Calculated properties

Compound	System	Theory	Longest C-H bond length in the molecule [Å]	in-plane dilation Δr of the opening, as the mean displacement of the closest atoms away from the guest [Å]	Displacement of the most displaced sheet atom [Å]	Sheet distortion energy ΔE_dist [eV]	Total magnetic moment μ_tot (spin contribution) [μ_B]
one CH4 molecule on free-standing monolayer h-BN with a ten-atom hole (two fused rings) whose 8 rim atoms each carry one H	the relaxed defect's two sides differ, and one is called the upper, at the transition state for passing through	r2SCAN+rVV10	1.092	0.12	1.51	0.27	0.00